DFT results

formula	system	theory	work function [eV]
InSn5	slab cut parallel to the (010) plane, film thickness ca. 14 Å, Miller indices {110} in the underlying tetragonal lattice, Si substitution at the outermost Sn positions	DFT-PBEsol	4.83